First-principles data

## InZnGeAs3 (No. 8)
r2SCAN results
density of states within about 0.4 eV of the Fermi level: 0.046 states/eV per atom

## Mn2Y3Ge7 (P2/m), neutral Y antisite on the Mn site, periodic cell with 24 atoms
PBEsol results
density of states within about 0.4 eV of the Fermi level: 0.524 states/eV per atom
spin polarisation near the Fermi level: -4.45 %
net spin moment of the cell: 1.671 μB
largest spin moment on one atom: 1.625 μB

## Cu2Mg (No. 194), Ag_Mg, 1/12 substitution
GAM results
density of states within about 0.4 eV of the Fermi level: 0.356 states/eV per atom

## CuSn2Sb3 (Cc), In substituting for Sn (site 2 of 2), 1 in 12
HSE06 results
density of states within about 0.4 eV of the Fermi level: 0.151 states/eV per atom